First-principles data

an antiparallel bilayer of CdI2-type ZnBr2 on GaSe sliding from AbbA BaC to AbbA CbA stacking, sites lettered from the bottom, anions in capitals, strained to a common lattice / DFT-LDA (remark: not checked against measurements; the LDA lacks long-range dispersion) / interlayer binding energy (in AbbA BaC stacking): 8.07 meV/Å²
bilayer of GaSe-type GaInS2 (S-In-Ga-S from the bottom) on SnS2 sliding from AbC AbbA to AbC BccB stacking, atomic planes listed from the bottom, A/B/C for anions, layers strained to share one in-plane unit cell / optB86b-vdW (remark: not checked against measurements; this method probably binds layers somewhat too strongly) / interlayer binding energy (in AbC AbbA stacking): 19.49 meV/Å² / sliding barrier out of AbC AbbA stacking: 16.70 meV per unit cell / ΔE/A for sliding out of AbC AbbA stacking: 1.411 meV/Å^2 / ΔEs per unit cell, starting from AbC BccB stacking: 15.48 meV per unit cell
multilayer MoS2 with 5 layers in AbA–BcB–AbA–BcB–AbA registry, stacking listed bottom to top, anions in uppercase / optB86b-vdW (remark: not checked against measurements; this method probably binds layers somewhat too strongly) / interlayer binding energy per unit area per interface: 25.23 meV/Å^2
bilayer of GaSe-type Ga2SeTe (Te-Ga-Ga-Se from the bottom) on ZrSe2 sliding from AbC AccA to AbC BaaB stacking, atomic planes listed from the bottom, A/B/C for anions, layers strained to share one in-plane unit cell / DFT-LDA (remark: not checked against measurements; rough, as the gap is nearly or fully closed; the LDA lacks long-range dispersion) / interlayer binding energy (in AbC AccA stacking): 13.64 meV/Å²
SnSSe-on-SnSe2 bilayer, with the SnSSe layer ordered S-Sn-Se upward, going from AbC AcB to AbC BaC stacking by sliding, atomic planes listed from the bottom, A/B/C for anions, layers strained to share one in-plane unit cell / r2SCAN+rVV10 (remark: not checked against measurements) / areal interlayer binding energy of the AbC BaC stacked bilayer: 15.92 meV/Å^2 / interlayer sliding barrier, starting from the AbC BaC stacking: 19.87 meV per unit cell / sliding barrier per area out of AbC BaC stacking: 1.610 meV/Å^2 / interlayer sliding barrier, starting from the AbC AcB stacking: 18.00 meV per unit cell / maximum interlayer shear stress for sliding out of AbC BaC stacking: 377 MPa
bilayer of MoSiGeN4 (N-Si-N-Mo-N-Ge-N from the bottom) on WSi2N4 sliding from AbBcBbA BaAcAaB to AbBcBbA CbBaBbC stacking, atomic planes listed from the bottom, A/B/C for anions, layers strained to share one in-plane unit cell / DFT-LDA (remark: not checked against measurements; the LDA lacks long-range dispersion) / interlayer binding energy (in AbBcBbA BaAcAaB stacking): 12.93 meV/Å²
monolayer ZrSe2 on a polar monolayer of α-In2Se3-type Al2Se3, 1×1 on 1×1 cells, the polar layer strained to fit, the polar layer's dipole away from ZrSe2, which lies on its sixfold side / rev-vdW-DF2 (remark: not checked against measurements; sensitive to the choice of valence shells) / interlayer binding energy: 19.40 meV/Å^2 / vertical distance between the nearest atomic planes of adjacent layers: 3.040 Å
few-layer WSe2 (N = 5) with AbA BcB CaC BcB CaC stacking, stacking listed bottom to top, anions in uppercase / optB86b-vdW (remark: not checked against measurements; sensitive to the choice of valence shells) / interlayer binding energy per unit area per interface: 24.83 meV/Å^2
antiparallel MgCl2 (top)/PtS2 (bottom) bilayer during a lateral shift from AbC AcB to AbC BaC stacking, atomic planes listed from the bottom, A/B/C for anions, layers strained to share one in-plane unit cell / rev-vdW-DF2 (remark: not checked against measurements; this method probably binds layers somewhat too strongly) / areal interlayer binding energy of the AbC AcB stacked bilayer: 14.48 meV/Å^2 / interlayer sliding barrier, starting from the AbC AcB stacking: 12.78 meV per unit cell / sliding barrier per area out of AbC AcB stacking: 1.155 meV/Å^2 / interlayer sliding barrier, starting from the AbC BaC stacking: 11.08 meV per unit cell
bilayer of GaSe-type GaInS2 (S-Ga-In-S from the bottom) on PtSe2 sliding from AbC AccA to AbC BaaB stacking, atomic planes listed from the bottom, A/B/C for anions, layers strained to share one in-plane unit cell / DFT-LDA (remark: not checked against measurements; the LDA lacks long-range dispersion) / interlayer binding energy (in AbC BaaB stacking): 11.16 meV/Å²
monolayer GaTe in the GaSe structure on polar monolayer α-In2Se3, 1×1 on 1×1, polar layer strained to fit, P away from GaSe-type GaTe on its sixfold side / optB86b-vdW (remark: not checked against measurements; sensitive to the choice of valence shells) / interlayer binding energy: 21.43 meV/Å^2 / vertical distance between the nearest atomic planes of adjacent layers: 3.010 Å
antiparallel bilayer of PtS2 on GaS sliding from AbbA BaC to AbbA CbA stacking, atomic planes listed from the bottom, A/B/C for anions, layers strained to share one in-plane unit cell / rev-vdW-DF2 (remark: not checked against measurements; this method probably binds layers somewhat too strongly) / interlayer binding energy (in AbbA CbA stacking): 17.77 meV/Å² / barrier to slide out of AbbA CbA stacking: 21.63 meV per unit cell / sliding barrier per area (out of AbbA CbA stacking): 1.956 meV/Å² / interlayer sliding barrier out of the AbbA BaC stacking: 12.31 meV per unit cell
3-layer stack of BN in Ab Ca Ab stacking, stacking listed bottom to top, anions in uppercase / optB86b-vdW (remark: not checked against measurements; this method probably binds layers somewhat too strongly) / interlayer binding energy per unit area per interface: 24.99 meV/Å^2
bilayer heterojunction with a MoS2 top layer and a polar CuGaP2Se6 bottom layer, cells: 2×2 on 1×1, polar layer: strained to match, dipole toward MoS2, Cu side at the interface / optB86b-vdW (remark: not checked against measurements; sensitive to the choice of valence shells) / interlayer binding energy: 21.95 meV/Å^2 / vertical distance between the nearest atomic planes of adjacent layers: 3.290 Å
HfS2-supported HfSSe layer (S-Hf-Se bottom to top) under the AbC AbC → AbC BcA sliding transition, atomic planes listed from the bottom, A/B/C for anions, layers strained to share one in-plane unit cell / rev-vdW-DF2 (remark: not checked against measurements; sensitive to the choice of valence shells) / layer–layer binding energy Eb in the AbC AbC stacking: 18.97 meV/Å^2 / barrier for layer sliding away from the AbC AbC registry: 29.22 meV per unit cell / areal energy barrier to sliding, leaving the AbC AbC stacking configuration: 2.539 meV/Å^2 / sliding energy barrier from AbC BcA stacking: 2.88 meV per unit cell / τ_max for interlayer sliding out of AbC AbC stacking: 472 MPa
parallel MoGe2N4 bilayer sliding from AbBcBbA BcCaCcB to AbBcBbA CaAbAaC stacking, stacking listed bottom to top, anions in uppercase / optB86b-vdW (remark: not checked against measurements; this method probably binds layers somewhat too strongly) / interlayer binding energy: 25.67 meV/Å^2 / sliding energy barrier: 15.03 meV per unit cell / lateral sliding barrier divided by the in-plane cell area: 1.919 meV/Å^2
WS2/MoS2/WS2 trilayer with AbA BcB AbA stacking (bottom to top), atomic planes listed from the bottom, A/B/C for anions, layers strained to share one in-plane unit cell / optB86b-vdW (remark: not checked against measurements; this method probably binds layers somewhat too strongly) / interlayer binding energy per unit area per interface: 25.19 meV/Å^2
HfSe2-supported SnSSe layer (S-Sn-Se bottom to top) under the AbC AbC → AbC BcA sliding transition, atomic planes listed from the bottom, A/B/C for anions, layers strained to share one in-plane unit cell / DFT-LDA (remark: not checked against measurements; rough, as the gap is nearly or fully closed; the LDA lacks long-range dispersion) / layer–layer binding energy Eb in the AbC AbC stacking: 13.09 meV/Å^2
ZrSe2-supported ZrSSe layer (S-Zr-Se bottom to top) under the AbC AbC → AbC BcA sliding transition, atomic planes listed from the bottom, A/B/C for anions, layers strained to share one in-plane unit cell / rev-vdW-DF2 (remark: not checked against measurements; sensitive to the choice of valence shells) / layer–layer binding energy Eb in the AbC AbC stacking: 19.77 meV/Å^2 / barrier for layer sliding away from the AbC AbC registry: 34.79 meV per unit cell / areal energy barrier to sliding, leaving the AbC AbC stacking configuration: 2.873 meV/Å^2 / sliding energy barrier from AbC BcA stacking: 2.25 meV per unit cell / τ_max for interlayer sliding out of AbC AbC stacking: 499 MPa
5-layer MoSe2 slab with layer sequence AbA, CaC, BcB, CaC, AbA, listed from the bottom, stacking listed bottom to top, anions in uppercase / r2SCAN+rVV10 (remark: not checked against measurements) / interlayer binding energy per unit area per interface: 21.73 meV/Å^2
monolayer H-WTe2 on a polar monolayer of α-In2Se3, 2×2 on √3×√3 cells, rotated by 30°, the polar layer strained to fit, the polar layer's dipole towards H-WTe2, which lies on its fourfold side / optB86b-vdW (remark: not checked against measurements; sensitive to the choice of valence shells) / interlayer binding energy: 17.79 meV/Å^2 / vertical distance between the nearest atomic planes of adjacent layers: 3.570 Å
bilayer heterojunction with a HfS2 top layer and a polar CuGaP2Se6 bottom layer, (√3×√3)R30° on (1×1), polar layer strained to fit, with HfS2 on its Cu-bearing face and its dipole pointing toward that face / r2SCAN+rVV10 (remark: not checked against measurements) / interlayer binding energy: 17.91 meV/Å^2 / vertical distance between the nearest atomic planes of adjacent layers: 3.180 Å / ΔV (vacuum above minus vacuum below): 0.258 V / electron transfer to HfS2 from the polar layer: 3.28 ×10¹² cm⁻²
bilayer of GaSe-type In2SeTe (Se-In-In-Te from the bottom) on GaSe-type In2SeTe (Te-In-In-Se from the bottom) sliding from AbbA BaaB to AbbA CbbC stacking, stacking listed bottom to top, anions in uppercase / optB86b-vdW (remark: not checked against measurements; sensitive to the choice of valence shells) / interlayer binding energy (in AbbA CbbC stacking): 19.53 meV/Å² / barrier to slide out of AbbA CbbC stacking: 35.97 meV per unit cell / sliding barrier per area (out of AbbA CbbC stacking): 2.390 meV/Å² / sliding barrier out of AbbA BaaB stacking: 18.16 meV per unit cell / peak interlayer shear stress (out of AbbA CbbC stacking): 485 MPa
a parallel bilayer of GaSe sliding from AbbA BccB to AbbA CaaC stacking, at +2% biaxial strain, sites lettered from the bottom, anions in capitals / optB86b-vdW (remark: not checked against measurements; sensitive to the choice of valence shells) / interlayer binding energy: 18.54 meV/Å^2 / sliding energy barrier: 16.64 meV per unit cell / lateral sliding barrier divided by the in-plane cell area: 1.297 meV/Å^2 / maximum lateral force per unit area during interlayer sliding: 293 MPa